* GaSb (gallium antimonide) [#216], recoiling Sb atom, primary knock-on atom with 4 bonds to Ga, given 13.1 eV of kinetic energy along [1 0.08 0.09], 55° from head-on with a bonded neighbor, aimed 1.6 Å wide of the Ga atom 4.8 Å ahead, one 144-atom simulation at 0 K: r2SCAN molecular dynamics potential energy relative to the perfect crystal at 7.68 fs 0.55 eV, potential energy relative to the perfect crystal at 10.2 fs 0.93 eV, potential energy relative to the perfect crystal at 15.38 fs 1.88 eV, potential energy relative to the perfect crystal at 23.63 fs 3.34 eV, potential energy relative to the perfect crystal at 35.83 fs 4.50 eV, potential energy relative to the perfect crystal at 53.03 fs 5.54 eV
* Ti₅Si₃ (pentatitanium trisilicide) [#193], dissolved Fe, chemical-potential range limited by precipitation of the pure elements or by vacancies forming spontaneously, without other compounds as competing phases: RPBE on r2SCAN geometries (remark: the same calculation in r2SCAN missed its lab check; this route is in doubt) equilibrium activation energy Q for diffusion via Ti vacancies in the Ti-rich limit, measured from its lowest-energy site 5.69 eV, activation energy for Ti-vacancy-mediated diffusion at equilibrium under Si-rich conditions, referenced to the most stable site 3.97 eV
* orthorhombic strontium bismuth tantalate [#36], interstitial N, each chemical potential set to the energy per atom of the pure element: HSE06 (remark: a lower state may be missing; not checked against measurements) defect formation energy E^f for a mid-gap Fermi level 2.46 eV, energetically most favorable charge state, Fermi level halfway between VBM and CBM 3 e, defect formation energy at the valence band maximum (q = +3) -3.18 eV, defect formation energy at the valence band maximum (q = 0) 3.51 eV, defect formation energy at the valence band maximum (q = -1) 5.75 eV, defect formation energy at the valence band maximum (q = -3) 12.48 eV
* wurtzite AlN [P63mc], Ge on Al's site next to S on N's site, charge -1, spin 1/2, about Cs symmetry, nucleus: Ge with 2 N at 2.00 Å, 1 S at 2.52 Å and 2 Al at 2.58 Å, part of the defect and with the most spin: PBEsol on HSE06 geometries ⁷³Ge quadrupolar coupling constant 57.8 MHz, atomic spin population (Voronoi partitioning) 0.366 electrons